With HSE06 on r2SCAN geometries, we obtain for an H atom (neighbours In at 1.73 Å (which has 4 O); nearest O at 2.27 and 2.79 Å) at an O vacancy holding one H (charge +1; as H on metal; the missing O was bonded to 3 Ga and 1 Zn; nearest metals Ga at 2.1 Å, Zn at 2.2 Å, Ga at 2.4 Å, Ga at 2.5 Å and Ga at 3.1 Å) in amorphous InGaZnO4 of low density (5.53 g/cm³) (remark: such values missed their lab check, which had only other elements; a learned potential made the glass; the structure isn't a minimum in HSE06) a quadrupole coupling C_Q of ²H of 0.053 MHz and a field-gradient asymmetry η of 0.05.